Computed values

crystal  space group  theory  remark  HSE06 mean altermagnetic band splitting [eV]
Ba4Cu3SnO9  Pm-3n  a study of an altermagnet's splitting in HSE06 (with r2SCAN's k-mesh correction)  from a coarse k-mesh  0.023
Li2Fe3NbO8  Cc  a test of r2SCAN+U's magnetic order (no splitting calculated)  -  0.000